DFT results

Formula  Space group  Theory  Result
Bi(BF4)3  No. 176  r2SCAN  electron effective mass in the ab plane 5.5 mₑ; conduction-band effective mass along c 1.2 mₑ
K2ThSe3  No. 12  r²SCAN+rVV10  me* (12° from [101]) 0.77 mₑ; electron m* (∥ b) 0.84 mₑ; me* (10° from [10−1]) 1.3 mₑ
Bi4MnS7  C2/m  r2SCAN  electron m* (∥ b) 0.15 mₑ; me* along a 0.26 mₑ; electron effective mass perpendicular to the ab plane 1.2 mₑ
NiMn3Cl8  C222  r²SCAN+U  conduction-band effective mass along c 3.4 mₑ; me* along a 5.1 mₑ
Tl2Ca(SeO3)2  No. 12  r²SCAN+rVV10  electron m* (∥ b) 0.52 mₑ; electron effective mass at 3° from the a axis 0.74 mₑ; electron m* at 3° relative to the a–b plane normal 1.4 mₑ
CdC5ONH5Cl2  No. 15  r²SCAN+rVV10  effective mass of conduction electrons along a direction inclined 4° to the reciprocal lattice vector a* 2.0 mₑ; electron effective mass me* at 4° from c 6.2 mₑ; electron m* (∥ b) 37 mₑ
Ba2SrWO6  I4/m  r2SCAN  electron effective mass in the ab plane 1.1 mₑ; conduction-band effective mass along c 0.64 mₑ
PtGeS3  C2/m  r²SCAN+rVV10  electron m* (∥ b) 0.30 mₑ; electron m* at 7° relative to the a–b plane normal 0.39 mₑ; electron effective mass at 7° from the a axis 0.55 mₑ
Tl2HgMnCl6  No. 12  r²SCAN+U+rVV10  electron m* (∥ b) 0.56 mₑ; effective mass of conduction electrons along a direction inclined 6° to the reciprocal lattice vector a* 0.58 mₑ; electron effective mass me* at 6° from c 0.74 mₑ
C11H8Br2  P-1  r²SCAN+rVV10  me* (7° from [101]) 0.64 mₑ; me* (18° from [10−1]) 5.3 mₑ; me* at 12° from the (010) plane normal 9.0 mₑ
LiTlPuBr6  No. 163  r²SCAN+rVV10  conduction-band effective mass along c 34 mₑ
YP3O9  No. 20  r2SCAN  conduction-band effective mass along c 0.51 mₑ; me* along a 0.55 mₑ; electron m* (∥ b) 0.59 mₑ
C26H26N2O3S  No. 1  r²SCAN+rVV10  electron effective mass at 2° from the a axis 5.0 mₑ; me* at 10° from the (010) plane normal 23 mₑ
CsSbBrF3  No. 2  r2SCAN  electron effective mass at 12° from the a axis 0.71 mₑ; me* at 18° from the (010) plane normal 1.2 mₑ; electron m* at 12° relative to the a–b plane normal 3.5 mₑ
BiMnCrO6  P42nm  r²SCAN+U  electron effective mass in the ab plane 0.53 mₑ; conduction-band effective mass along c 0.78 mₑ
C12H23BrO3  No. 2  r²SCAN+rVV10  me* along a 0.72 mₑ
Ra2NpS4  No. 55  r²SCAN+rVV10  conduction-band effective mass along c 4.4 mₑ; electron m* (∥ b) 18 mₑ; me* along a 27 mₑ
Sr2PuO5  C2/c  r2SCAN  conduction-band effective mass along c 3.3 mₑ
Cs2USeBr5  No. 107  r²SCAN+U  electron effective mass in the ab plane 4.4 mₑ
CoHPO3·H2O  No. 29  r²SCAN+U+rVV10  me* along a 6.2 mₑ
CsCuCdCl6  No. 149  r²SCAN+rVV10  electron effective mass in the ab plane 16 mₑ
LiBa2GaSe4  P21/m  r²SCAN+rVV10  electron effective mass me* at 2° from c 0.36 mₑ; effective mass of conduction electrons along a direction inclined 2° to the reciprocal lattice vector a* 0.44 mₑ; electron m* (∥ b) 0.67 mₑ
BaAgF5  P-1  r2SCAN  me* (4° from [10−1]) 7.8 mₑ; me* (26° from [111]) 21 mₑ
Ag3MnF6  P21/c  r²SCAN+U  electron effective mass me* at 7° from c 2.6 mₑ; electron m* (∥ b) 4.8 mₑ; effective mass of conduction electrons along a direction inclined 7° to the reciprocal lattice vector a* 26 mₑ
Bi3ScS6  No. 148  r²SCAN+rVV10  electron effective mass in the ab plane 0.54 mₑ; conduction-band effective mass along c 0.64 mₑ
ordered Na0.5Li0.5TlCl4  No. 82  r²SCAN+rVV10  electron effective mass in the ab plane 0.51 mₑ; conduction-band effective mass along c 0.63 mₑ
PtGeSeS2  C2/m  r²SCAN+rVV10  electron m* (∥ b) 0.35 mₑ; me* (17° from [101]) 0.43 mₑ; me* (8° from [10−1]) 0.57 mₑ
FrRa2Zn2F9  No. 160  r2SCAN  electron effective mass in the ab plane 0.42 mₑ; conduction-band effective mass along c 0.44 mₑ
NaReH2Cl8  P-1  r²SCAN+rVV10  electron effective mass at 20° from the b axis 2.5 mₑ; effective mass of conduction electrons along a direction inclined 20° to the reciprocal lattice vector a* 3.1 mₑ
K2HgSe2  C2/m  r²SCAN+rVV10  me* (8° from [101]) 0.20 mₑ; electron effective mass at 20° from the a axis 0.70 mₑ; electron m* (∥ b) 0.77 mₑ
Ca5Al2Si3O14  C2/c  r2SCAN  me* along a 0.49 mₑ; electron m* (∥ b) 0.52 mₑ; electron effective mass perpendicular to the ab plane 0.74 mₑ
MgVSiO5  No. 9  r²SCAN+U  electron effective mass me* at 3° from c 1.4 mₑ; effective mass of conduction electrons along a direction inclined 3° to the reciprocal lattice vector a* 8.3 mₑ; electron m* (∥ b) 8.5 mₑ